DFT results

| crystal | space group | system | method | remark | surface formation energy [J/m^2] |
|---|---|---|---|---|---|
| Zr2Au3 | P4/nmm | (111) surface | PBEsol | - | 1.59 |
| AlZn2AgSe4 | #121 | (1 0 1) surface | r2SCAN+rVV10 | - | 0.59 |
| Au2CaSi | #14 | (1 1 1) surface | r2SCAN | perhaps lowered by a distortion | 0.79 |
| Ti2Si3 | #59 | (1 1 2) surface | r2SCAN | - | 1.63 |
| SbTe2 | #12 | (2 0 -3) surface | r2SCAN+rVV10 | may be polar | 0.39 |
| V2O5P | #141 | (0 0 1) surface | r2SCAN | - | 1.22 |
| Mo3Zn3N | Fd-3m | (111) surface | PBEsol | - | 2.09 |
| AgCaGe | #189 | (10-11) surface | r2SCAN | - | 0.94 |
| BePt2Ta | #123 | (0 0 1) surface | r2SCAN | - | 2.09 |
| Al12TiMg16 | #217 | (1 1 0) surface | r2SCAN | - | 0.69 |
| Ir3MnCs12F28 | #71 | (0 1 0) surface | r2SCAN | - | 0.22 |
| Na3SbTe3 | P213 | (211) surface | r2SCAN+rVV10 | may be polar | 0.37 |
| Ta12Bi3YO36 | #8 | (0 1 0) surface | r2SCAN | may be polar | 1.48 |
| Ti3Mn2Rh | P-3m1 | (11-20) surface | r2SCAN | - | 2.07 |
| Pd2GdEuP2 | #194 | (0001) surface | r2SCAN | - | 1.29 |
| C40 NbSi2 | #180 | (21-30) surface | r2SCAN | - | 2.25 |
| PdCs2As2 | #63 | (1 0 0) surface | r2SCAN | - | 0.33 |
| Nb4FeP | P4/mcc | (211) surface | r2SCAN | - | 2.27 |
| chalcopyrite CuAlS2 | I-42d | (101) surface | r2SCAN+rVV10 | - | 0.78 |
| TiIn | P4/mmm | (110) surface | r2SCAN | - | 1.26 |
| LaAg2Bi2 | P4/nmm | (103) surface | r2SCAN+rVV10 | perhaps lowered by a distortion | 0.52 |
| Ti3Ge2 | #127 | (1 0 0) surface | PBEsol | - | 2.12 |
| Cd2HgMgSe4 | #121 | (1 1 0) surface | r2SCAN+rVV10 | - | 0.47 |
| Ag2ZnGeTeS3 | Cm | (001) surface | r2SCAN | may be polar | 0.84 |
| Ti3Nb2Ga3 | P63/mcm | (10-11) surface | r2SCAN | - | 2.19 |
| Hg7In32MoSe24 | P1 | (100) surface | r2SCAN+rVV10 | - | 0.43 |
| WZnBa2O6 | #225 | (1 0 0) surface | r2SCAN | - | 1.16 |
| MoSi | #129 | (1 1 0) surface | PBEsol | - | 2.36 |
| CdMg2TeSe2 | #186 | (21-30) surface | r2SCAN+rVV10 | - | 0.46 |
| PtCuSbS2 | #62 | (1 0 1) surface | r2SCAN+rVV10 | - | 0.67 |
| Ga6La | #125 | (1 0 1) surface | r2SCAN | - | 0.85 |
| Sn2CdMgAs4 | #82 | (1 0 0) surface | r2SCAN | - | 0.66 |